| Crystal | System | Functional | Remark | Result |
|---|---|---|---|---|
| monoclinic HfO2 (-111) surface after fluorination (18.3 × 10¹⁴ F atoms/cm²) | surface Hf atom (bonded to 7 O and F; 5.5 Å below the adsorbate-free surface's top heavy atom) beside intact adsorbed InMe3, surface coverage 0.76 nm⁻² | PBEsol ΔSCF on r2SCAN+rVV10 geometries | its lab check passed, but had no case like this; the surface is metastable, as it has a lower form; partly dissociated, with a bond stretched by over 18%; at best metastable, as a reacted form is lower; a bond of the surface opens; less sure for a transition metal in a compound | Hf 4f7/2 core-level shift with respect to the substrate line 0.03 eV |
| gas-phase ligand-exchange reaction TiH2I2 + BH3 → TiH3I + BH2I | - | collision-limit rate theory on CCSD(T)//ωB97X-D3(BJ) | not checked against measurements; no saddle was found, and the real rate may be far lower; the pair may be trapped as a complex | log10 of an upper bound on the high-pressure-limit rate coefficient in cm³ molecule⁻¹ s⁻¹ at 100 °C -27.7; log10 of an upper bound on the high-pressure-limit rate coefficient in cm³ molecule⁻¹ s⁻¹ at 200 °C -23.7; log10 of an upper bound on the high-pressure-limit rate coefficient in cm³ molecule⁻¹ s⁻¹ at 300 °C -21.0; log10 of an upper bound on the high-pressure-limit rate coefficient in cm³ molecule⁻¹ s⁻¹ at 400 °C -19.1 |
| Cl_O in a-InGaZnO4 (cooling rate 270 K/ps) | O site originally coordinated by two Ga at 1.90 and 2.04 Å and two In at 2.12 and 2.30 Å | HSE06 (relaxed in HSE06) | a learned potential made the glass; not checked against measurements; one site in one model; includes a lasting rearrangement of the glass | Fermi level, counted upwards from the conduction band minimum, at which the ion takes two electrons and parts into a neutral O vacancy and a distant ion (charge +1) 0.26 eV |
| α-quartz SiO2(0001) with 9.7 geminal silanols per nm², after adding 5.6 HCl per nm² | one impact of a neutral 25 eV Ar atom, incident along the normal, on a line that passes 1.41 Å from Cl 2.6 Å above the top and 1.92 Å from H 2.7 Å above the top, slab at 0 K, at the moment of the greatest force on the projectile | r²SCAN | not checked against measurements; one trajectory, not a mean | potential energy with respect to the substrate at rest and the projectile at infinite separation 5.79 eV |